{"compound": "c-Si", "system": "H interstitial (H_i), charge 0, spin 1/2, about D3d symmetry, nucleus: Si with 1 H at 1.62 Å and 3 Si at 2.32 Å, with the most spin, mean of 2 alike", "method": "DD-PBE0 on HSE06 geometries", "remark": "this charge is never the stable one; probably depends on the cell's size", "net spin on the atom (in its Voronoi cell) [electrons]": 0.141}